Calculated properties

When Ca3CoC4 in C2/m (-1% biaxial strain in the (100) plane) is calculated with PBEsol+DMFT, the largest lasting magnetic moment of any d shell in the paramagnetic regime is 0.403 μ_B, the largest instantaneous d-shell moment m$_{inst}$ is 1.370 μ_B and the quasiparticle mass renormalization is 1.719.
When trigonal SnV$_{3}$CGe$_{3}$ in P3m1 (on the lattice of SnSi3CGe3) is calculated with PBEsol+DMFT, the largest lasting magnetic moment of any d shell in the paramagnetic regime is 1.377 μ_B, the largest instantaneous d-shell moment m$_{inst}$ is 2.318 μ_B and the quasiparticle mass renormalization is 2.063.
When orthorhombic W$_{2}$MoPt intermetallic in Pmmm is calculated with PBEsol+DMFT, the largest lasting magnetic moment of any d shell in the paramagnetic regime is 0.110 μ_B, the largest instantaneous d-shell moment m$_{inst}$ is 1.737 μ_B and the quasiparticle mass renormalization is 1.035.
When tetragonal La$_{4}$Pd$_{2}$Zn$_{2}$BC in I4/mmm is calculated with PBEsol+DMFT, the largest lasting magnetic moment of any d shell in the paramagnetic regime is 0.000 μ_B, the largest instantaneous d-shell moment m$_{inst}$ is 0.847 μ_B and the quasiparticle mass renormalization is 1.005.
We ran PBEsol+DMFT on TiCoIrAl in Pmmm and found that its largest lasting magnetic moment of any d shell in the paramagnetic regime is 0.517 μ_B, its largest instantaneous d-shell moment m$_{inst}$ is 1.565 μ_B and its quasiparticle mass renormalization is 1.745.
We ran PBEsol+DMFT on B27 TiSi and found that its largest lasting magnetic moment of any d shell in the paramagnetic regime is 0.056 μ_B, its largest instantaneous d-shell moment m$_{inst}$ is 1.639 μ_B and its quasiparticle mass renormalization is 1.137.
When trigonal FeIr$_{2}$ intermetallic in P$\bar{3}$m1 is calculated with PBEsol+DMFT, the largest lasting magnetic moment of any d shell in the paramagnetic regime is 1.760 μ_B, the largest instantaneous d-shell moment m$_{inst}$ is 2.397 μ_B and the quasiparticle mass renormalization is 2.796.
When NbCo2Si2 in I4/mmm is calculated with PBEsol+DMFT, the largest lasting magnetic moment of any d shell in the paramagnetic regime is 0.121 μ_B, the largest instantaneous d-shell moment m$_{inst}$ is 1.736 μ_B and the quasiparticle mass renormalization is 1.260.